Simulation summary

Compound; Space group; Case; Theory; Remark; Result
BiBaF6; No. 12; on the lattice of CaBiF6; rev-vdW-DF2; -; density of states within about 0.2 eV of the Fermi energy 0.532 states/eV per atom
TiWS2Se2; No. 187; -2.4% biaxial strain in the (0001) plane; optB88-vdW; doubtful: the average over energy may be far from the value at the Fermi level itself, and can even change the other way; density of states within about 0.2 eV of the Fermi energy 0.328 states/eV per atom
Cu3Rh2Mo3; No. 155; -; DFT-LDA; -; density of states within about 0.2 eV of the Fermi energy 0.767 states/eV per atom
Pt6NiCo; No. 139; -; v2-sregTM; -; "density of states within about 0.2 eV of the Fermi energy 1.079 states/eV per atom; spin polarization near the Fermi level -7.88 %; largest local spin magnetic moment μ_spin 2.010 μ_B"
MoNb3N4; No. 187; +1.5% biaxial strain in the (0001) plane, other dimensions held; DFT (PBEsol); -; "density of states within about 0.2 eV of the Fermi energy 0.297 states/eV per atom; strain-induced change in total energy 11.15 meV/atom; average in-plane stress (tensile positive) 11.85 GPa"
V2Ga; Cmcm; -; DFT (PBEsol); -; density of states within about 0.2 eV of the Fermi energy 0.765 states/eV per atom
Y2CuGe6; Amm2; +2% uniaxial strain along [010], other dimensions held; DFT (PBEsol); -; "density of states within about 0.2 eV of the Fermi energy 0.242 states/eV per atom; strain-induced change in total energy 3.357 meV/atom; uniaxial stress (tension positive) 2.966 GPa"
VCuAl; P4/nmm; -1.5% biaxial strain in the (100) plane, other dimensions held; DFT (PBEsol); -; "density of states within about 0.2 eV of the Fermi energy 0.538 states/eV per atom; strain-induced change in total energy 6.839 meV/atom; average in-plane stress (tensile positive) -5.412 GPa"